We ran DFT (r2SCAN) on Sr₂GeAsSb in No. 2 and found that its density of states within about 0.4 eV of the Fermi level is 0.119 states/eV per atom.
When Cr in No. 229 is calculated with DFT (PBEsol), the density of states within about 0.4 eV of the Fermi level is 0.779 states/eV per atom.
When a N substitutional on O (N_O) (6-fold site) in Ta₂PbBaO₆ in No. 65 (1 of 18 replaced) is calculated with DFT (PBEsol), the density of states within about 0.4 eV of the Fermi level is 0.292 states/eV per atom.
When a Ti substitutional on Y (Ti_Y) in WYO₄ in No. 15 (1 of 4 replaced) is calculated with r2SCAN+D3(BJ)-ATM, the density of states within about 0.4 eV of the Fermi level is 0.186 states/eV per atom, the spin polarisation near the Fermi level is 45.39 %, the net spin moment of the cell is 2.999 μB and the largest spin moment on one atom is 0.885 μB.
We ran HISS on a neutral In vacancy (V_In) (site 2 of 3) in In₃CuAg₄ in No. 156 (32-atom simulation cell) (remark: doubtful) and found that its density of states within about 0.4 eV of the Fermi level is 0.215 states/eV per atom.
When a neutral Ta vacancy (V_Ta) in GaPd₉Ta₂ in No. 123 (24-atom simulation cell) is calculated with SOGGA, the density of states within about 0.4 eV of the Fermi level is 0.549 states/eV per atom.
We ran HISS on a neutral H interstitial in ScCoZn in P31m (27-atom cell) and found that its density of states within about 0.4 eV of the Fermi level is 0.515 states/eV per atom.
When a neutral Ni-on-Fe antisite (next to 4 B, 8 Co, 2 Fe and 1 Ni) in Fe3Co4NiB4 in Cmm2 (36-atom cell) is calculated with DFT (PBEsol), the density of states within about 0.4 eV of the Fermi level is 0.864 states/eV per atom, the spin polarisation near the Fermi level is -32.25 %, the net spin moment of the cell is 25.77 μB and the largest spin moment on one atom is 1.906 μB.
When a neutral Mo vacancy (site 1 of 3) in NbW6Mo5 in Immm (24-atom cell) is calculated with DFT (r2SCAN), the density of states within about 0.4 eV of the Fermi level is 0.519 states/eV per atom.
When neutral Nb on the Ti site (Nb_Ti) in NbTiSi₂As₂ in No. 99 (24-atom simulation cell) is calculated with DFT (r2SCAN), the density of states within about 0.4 eV of the Fermi level is 0.270 states/eV per atom.
We ran DFT (r2SCAN) on a Bi substitutional on As (Bi_As) in rocksalt InAs (1 of 16 replaced) (remark: doubtful) and found that its density of states within about 0.4 eV of the Fermi level is 0.522 states/eV per atom.
We ran DFT (PBEsol) on a C substitutional on N (C_N) in InTi₂N in No. 160 (1 of 7 replaced) (remark: doubtful: the average over energy may be far from the value at the Fermi level itself, and can even change the other way) and found that its density of states within about 0.4 eV of the Fermi level is 0.519 states/eV per atom.